Computed values

At the rev-vdW-DF2 level, C2H2* + O* → CHC* + OH* on Mo(111) (remark: not checked against measurements) shows a reaction energy (each species adsorbed separately) of 0.30 eV.
According to DFT (r2SCAN), a vacancy–F defect pair (V_Si–F_O) in quartz (SiO2) (P3_221) (charge +1, C1 symmetry, local vibrational mode: the highest of 2 found about its light atoms, an asymmetric O-O-Si stretch, in a phonon gap) (remark: its lab check passed, but had no case like this; further local modes may be missing) has a harmonic wavenumber of 970 cm-1, a harmonic wavenumber (72-site cell, one k-point) of 916 cm-1 and a harmonic wavenumber (¹⁸O in place of ¹⁶O at the defect's O) of 949 cm-1.
At the scalar-relativistic r²SCAN level, an isolated pair of neutral Sb and Bi atoms (lowest electronic state found, relative to the separate atoms) (remark: not checked against measurements; lacks spin-orbit coupling, which matters here) shows an interaction energy (1.2 Å apart) of 156.1 eV, an interaction energy (1.3 Å apart) of 102.2 eV, an interaction energy (1.4 Å apart) of 67.45 eV, an interaction energy (1.5 Å apart) of 44.57 eV, an interaction energy (1.6 Å apart) of 29.20 eV and an interaction energy (1.8 Å apart) of 11.46 eV.
At the r²SCAN+rVV10 level, the reaction Y* + 3 F* + 3 SiH4(g) → Y vacancy + YH3(g) + 3 SiH3F(g) at a top Y atom (originally bonded to 8 F) on (010) YF3 surface (1.66 nm² cell) (remark: this method missed its lab check on which materials etch) shows an overall reaction energy per atom removed of 10.56 eV.
At the HSE06 on r²SCAN geometries level, an In atom (neighbours O at 2.11, 2.17, 2.19, 2.26 and 2.35 Å; H at 1.83 Å; nearest metal In at 3.03 Å; 1.83 Å from the defect) at an O vacancy holding one H (charge +1; as H on metal; the missing O was bonded to 3 In; nearest metals In at 2.0 Å, In at 2.5 Å, Zn at 2.8 Å, In at 2.9 Å and In at 3.3 Å) in a-InGaZnO (In:Ga:Zn = 4:2:3) (remark: such values missed their lab check, which had only other elements; a learned potential made the glass) shows a quadrupole coupling C_Q of ¹¹⁵In of 176 MHz and a field-gradient asymmetry η of 0.22.
At the DFT (r2SCAN) level, an O atom (bonded to 1 In, 1 Ga and 1 Zn; 3.65 Å from the defect) at an O vacancy (charge +2; the missing O was bonded to 1 Ga and 2 Zn; nearest metals Zn at 2.3 Å, Ga at 2.3 Å, Ga at 3.0 Å, Zn at 3.2 Å and Ga at 3.8 Å) in low-density a-InGaZnO4 model with ρ = 5.53 g·cm⁻³ (remark: such values missed their lab check; a learned potential made the glass; includes a lasting rearrangement of the glass) shows a quadrupole coupling C_Q of ¹⁷O of 3.83 MHz and a field-gradient asymmetry η of 0.12.
At the hybrid DFT (HSE06) level, interstitial F next to interstitial H in monoclinic ZrO2 (P21/c) (charge +1, spin 1/2, about C1 symmetry, nucleus: Zr with 7 O at 2.06 to 2.27 Å, 3.06 Å from the atom with the most spin) (remark: the isotropic part lacks core polarization) shows an axial ⁹¹Zr hyperfine coupling b (A∥ = a + 2b) of -0.12 MHz.
According to hybrid DFT (HSE06), Ti on Hf's site next to a vacancy of O in monoclinic HfO2 (P21/c) (charge 0, spin 1, on the O site with 3 Hf at a mean 2.08 Å, about C1 symmetry, nucleus: Hf with 6 O at 2.01 to 2.24 Å, 3.35 Å from the atom with the most spin) (remark: hardly checked against measurements for such a metal; the isotropic part lacks core polarization) has an isotropic ¹⁷⁷Hf hyperfine coupling a of 25.3 MHz and an axial ¹⁷⁷Hf hyperfine coupling b (A∥ = a + 2b) of 4.11 MHz.
At the scalar-relativistic PBE0 level, an isolated neutral S–As atom pair (lowest electronic state found, relative to the separate atoms) (remark: not checked against measurements) shows an interaction energy (0.2 Å apart) of 9920.1 eV, an interaction energy (0.25 Å apart) of 6138.7 eV, an interaction energy (0.3 Å apart) of 3966.9 eV, an interaction energy (0.35 Å apart) of 2690.5 eV, an interaction energy (0.4 Å apart) of 1908.5 eV and an interaction energy (0.45 Å apart) of 1405.2 eV.
According to r²SCAN+rVV10, MoF6 adsorbed on a full inhibitor layer of butanethiol (bound by BuSH → C4H9* + S* + ½ H2; 2.7 per nm²), less one molecule per cell, on clean tungsten (110) surface (1.48 nm² cell) has a shortest distance from the molecule's F to the surface's W of 2.07 Å, a height of the precursor's Mo above the undisturbed layer's top heavy atom of -1.0 Å and a net Bader charge of the adsorbed molecule of -1.60 e.
According to r²SCAN+rVV10, Au adatom defect on a suspended 1T-SnS2 monolayer (remark: not checked against measurements) has a formation energy when neutral (from fcc Au) of 1.83 eV.
At the ωB97M-V/SMD//B3LYP-D4 level, the third transition state in the aqueous cleavage of the Si-F bond of Si(OSiH3)(OH)2-F (a cluster model of fluorinated SiO2) by acid hydrolysis with H3O⁺ (3 further explicit waters, etchant at 1 mol/L, associative path; at this point: Si-F breaks and H transfer) shows a Si-F Wiberg bond order (bond to the leaving group) of 0.21, an intrinsic atomic orbital charge on the central Si of 1.93 e and an intrinsic atomic orbital charge on the leaving F of -0.57 e.
According to scalar-relativistic r²SCAN, an isolated neutral Co–Hg atom pair (lowest electronic state found, relative to the separate atoms) (remark: not checked against measurements; r2SCAN's free Co atom has a configuration that isn't the lowest in CCSD(T)) has an interaction energy (1 Å apart) of 174.4 eV, an interaction energy (1.1 Å apart) of 112.4 eV, an interaction energy (1.2 Å apart) of 73.41 eV, an interaction energy (1.3 Å apart) of 48.10 eV, an interaction energy (1.4 Å apart) of 31.44 eV and an interaction energy (1.5 Å apart) of 20.59 eV.
At the r²SCAN+rVV10 level, a substrate-free MoS2 monolayer with sulfur vacancies on 1/16 of its top-face S sites and adsorbed SiCl4 (coverage 0.72 per nm², intact) shows a net Bader charge on the adsorbate of -0.01 e and a vacuum level shift on adsorption of -0.06 eV.
According to r²SCAN-D4/SMD//B3LYP-D4, the aqueous cleavage of the Si-N bond of Si(CH3)(OH)2-NHSiH3 (a cluster model of SiCN) by water (helped by H3PO4) (3 further explicit waters, etchant at 1 mol/L, associative path) (remark: this method missed its lab check) has a Gibbs energy of the reactant complex relative to the separated reactants (25 °C) of 7.0 kJ/mol, a Gibbs energy of the first transition state relative to the separated reactants (Si-O forms, 25 °C) of 40.4 kJ/mol, a Gibbs energy of the intermediate relative to the separated reactants (adduct, 25 °C) of 29.6 kJ/mol, a Gibbs energy of the second transition state relative to the separated reactants (Si-N breaks and H transfer, 25 °C) of 30.8 kJ/mol and a Gibbs energy of the product complex relative to the separated reactants (25 °C) of -27.1 kJ/mol.
At the optB88-vdW//rev-vdW-DF2 level, HCOOH* + O* → HCOO* + OH* on Ru(10-11) (remark: not checked against measurements) shows a reaction energy (each species adsorbed separately) of -0.53 eV.
At the LAK ΔSCF on r²SCAN geometries level, an O atom (bonded to 1 Ti at 1.79 Å and 1 Hf at 1.99 Å with an angle of 148°; bonded to the added Ti; 4.2 Å into the monoclinic HfO2(010) from the electrode's outer plane) at Ti on Hf's site (3.3 Å into the monoclinic HfO2(010) from the electrode's outer plane) in a stack of TiN(001)/HfO2(010)/TiN(001) heterostructure with HfO2 in the monoclinic phase (remark: atoms' shifts narrowly missed their lab check; one small model of the interface; the stack has a lower, rebuilt form; includes a wider rearrangement of the stack; the oxide's binding energies are probably too high) shows a core-level O 1s binding energy (from the Fermi level, calibrated to one measured line) of 530.96 eV.
At the r²SCAN-D4/SMD//B3LYP-D4 with 12 explicit outer waters level, the aqueous equilibrium [GeCl3(OH)] + Cl⁻ + H⁺ ⇌ [GeCl4(H2O)] (remark: not checked against measurements, and ωB97M-V/SMD's mean absolute error on binding constants is 1.8 log units; a structure keeps a stray imaginary mode; a species often fell apart among outer waters) shows a log10 of the equilibrium constant at 25 °C of -6.7.
At the harmonic transition-state theory on r²SCAN+rVV10//rev-vdW-DF2 level, the dissociation of adsorbed CH2CHCHCH2O into adsorbed CH2CHCHCH2 and O on Rh(111) (remark: the same calculation in rev-vdW-DF2 missed its lab check on barriers; the slab's lower magnetic state isn't used) shows a log10 of the forward rate constant in s⁻¹ (200 °C) of 5.5, a log10 of the forward rate constant in s⁻¹ (300 °C) of 6.9, a log10 of the forward rate constant in s⁻¹ (400 °C) of 7.9 and a log10 of the backward rate constant in s⁻¹ (300 °C, per site at unit coverages) of 0.5.
According to r²SCAN+rVV10//rev-vdW-DF2, the surface reaction AlHI* → AlH* + I* on the Al-terminated γ-TiAl(110) surface (remark: this method puts whole depositions too far uphill; the slab's lower magnetic state isn't used) has a reaction energy (each species adsorbed separately) of 0.13 eV.
According to r²SCAN-D4//ωB97X-D3(BJ), the gas-phase dissociation i-C3F7OCH3 → CF3CF(O)CF3 + CH3 (parent molecule: heptafluoroisopropyl methyl ether) (remark: not checked against measurements) has a bond dissociation energy at 0 K of 3.27 eV.
According to DFT (r2SCAN), a vacancy–Mg defect pair (V_N–Mg_Si) in β-Si3N4 (charge +1, Cs symmetry) has a mean distance from Mg to 3 N neighbours (for the defect's Mg) of 1.911 Å and a net spin moment of 0 μB.
According to rev-vdW-DF2, N/Ti-terminated TiN(100) with adsorbed CH3N has a net Bader charge on the adsorbate of -0.78 e, a work function change on adsorption (one adsorbate per 1.07 nm²) of 0.35 eV and a highest harmonic wavenumber of the adsorbate of 2879 cm-1.
At the transition-state theory on optB88-vdW//r²SCAN+rVV10 level, the reaction MoO2Cl2 → MoO2Cl* + Cl* at a full inhibitor layer of pyridine (bound by pyridine → C5H4N* + H*; 3.8 per nm²), less one molecule per cell, on bare C54-TiSi2(001) (1.57 nm² cell, gas at 10 Pa) (remark: not checked against measurements; from a constrained structure, not a true saddle; the slab has a lower form; with estimated vibrations) shows a log10 of the reaction probability per collision (400 °C) of 0.0.
At the DFT (r2SCAN) level, an In atom (bonded to 5 O at 2.09 to 2.23 Å) in a-InGaZnO (In:Ga:Zn = 1:3:2) (defect-free, quenched sample 2) (remark: such values missed their lab check, which had only other elements; a learned potential made the glass) shows a quadrupole coupling C_Q of ¹¹⁵In of 239 MHz and a field-gradient asymmetry η of 0.29.
At the ωB97M-V//ωB97X-D3(BJ) level, gaseous SbOBr (name: bromooxoantimony) (remark: not checked against measurements) shows a vertical ionization energy of 10.04 eV, an adiabatic ionization energy of 9.71 eV, a vertical electron affinity of 1.81 eV, an adiabatic electron affinity of 2.05 eV and an anion vertical detachment energy of 2.20 eV.
At the r²SCAN+rVV10 level, titanium-doped HfO2, monoclinic P21/c polymorph, 6.25% cation-site doping (stress-free, one quasi-random Hf30Ti2O64 cell) (remark: not checked against measurements) shows a Hill bulk modulus of 190 GPa and a Hill shear modulus of 102 GPa.
At the DD-PBE0 on HSE06 geometries level, a vacancy–Al defect pair (V_Si–Al_Si) in diamond cubic Si (charge 0, spin 1/2, about C2h symmetry, nucleus: Si with 4 Si at 2.34 to 2.36 Å, 2.36 Å from the atom with the most spin, mean of 4 alike) (remark: sensitive to the k-mesh; the isotropic part lacks core polarization) shows an isotropic ²⁹Si hyperfine coupling a of -3.26 MHz and an axial ²⁹Si hyperfine coupling b (A∥ = a + 2b) of -2.27 MHz.
At the HSE06 + one-dimensional multiphonon theory level, an O monovacancy (V_O) in sinoite (Si2N2O) (net spin 0 μB at charge +2 and 1 μB at charge +1) (remark: one charge is never the lowest (negative U); from an extrapolated curve; other routes probably dominate; such values missed their lab check badly, and real capture can be far faster) shows a direct multiphonon capture cross-section at 300 K (electron capture at charge +2) of 4.2e-20 cm², a direct multiphonon capture cross-section at 150 K (electron capture at charge +2) of 1.2e-21 cm², a direct multiphonon capture cross-section at 450 K (electron capture at charge +2) of 9.8e-19 cm², a direct multiphonon capture coefficient at 300 K (electron capture at charge +2) of 7.2e-13 cm³/s and an activation energy of the capture cross-section near 300 K (electron capture at charge +2) of 0.18 eV.
At the r²SCAN-D4//ωB97X-D3(BJ) level, the gas-phase reaction HfI4 + cyclo[CH2SiH2CH2SiH2] → Hf(CH2SiH2CH2SiH2I)I3 (second reactant: a molecular model of a carbosilane ring of two Si; surface modeled: a low-k organosilicate) (remark: not checked against measurements; the new group bends back onto the metal, which a surface may not allow; the bond is only partly broken in the product) shows a reaction enthalpy at 298 K of -3.7 kJ/mol.
At the r²SCAN+rVV10 level, HfO2 (Pbcn, SG 60) with cobalt at 9.38% of cation sites, charge neutrality being kept by oxygen vacancies at 4.69% of oxygen sites (stress-free, one quasi-random Hf29Co3O61 cell) shows an effective coordination number of Co of 4.9, a mean bond length of Co of 2.041 Å, an effective coordination number of Hf of 5.6, a mean bond length of Hf of 2.067 Å, an effective coordination number of O of 2.9 and a mean bond length of O of 2.068 Å.
According to DFT (r2SCAN), a Zn atom (bonded to 3 O; to 4 O without the defect; 1.66 Å from the defect) at an O vacancy (charge 0; the missing O was bonded to 1 In and 3 Zn; nearest metals Zn at 1.7 Å, Zn at 1.8 Å, Zn at 2.1 Å, In at 2.2 Å and Zn at 2.9 Å) in amorphous In-Zn oxide (In:Zn = 1:5) (remark: not checked against measurements; a learned potential made the glass; it may ionize in a larger cell; with the core hole its sign may differ) has an initial-state Zn 1s binding-energy shift (relative to its element's mean in the defect-free film) of 0.62 eV and an initial-state Zn 1s binding-energy shift (relative to the same atom without the defect) of 0.73 eV.